First-principles data

optB88-vdW//rev-vdW-DF2 predicts that the reaction ScI2* + H* → ScI* + HI* on Sc/Si-terminated ScSi(010) (axes c < a < b) (remark: the same calculation in rev-vdW-DF2 missed its lab check; close to its periodic image, so may depend on the cell's size; a lower minimum lies just before the saddle; no saddle, and the path may rise further; the top lies below the separated reactants or products) has an energy of the highest point on the proposed path relative to the reactants adsorbed separately of 2.53 eV.